First-principles data

formula  space group  theory  bulk modulus B [GPa]
orthorhombic TiNi5Cu10  Cmmm  MACE-MPA-0 (machine-learned potential)  145